Simulation summary

PET-OMAD-S+D3(BJ) (machine-learned potential) run on monoclinic Zn5Mg3O8 (Pm), +1% uniaxial strain along [001] finished: strain energy per atom = 0.344 meV/atom, stress along the uniaxial loading direction (positive for tension) = 0.990 GPa